Task: estimate the LAK on r2SCAN geometries result for a Ga atom (bonded to 4 O; 3.72 Å from the defect) at an O vacancy (charge +2; the missing O was bonded to 1 Ga and 3 Zn; nearest metals Zn at 2.1 Å, Zn at 2.6 Å, Zn at 2.7 Å, Ga at 2.9 Å and In at 3.5 Å) in a-InGaZnO4 (remark: such values missed their lab check; a learned potential made the glass).
Answer: ⁷¹Ga quadrupolar coupling constant C_Q 22.9 MHz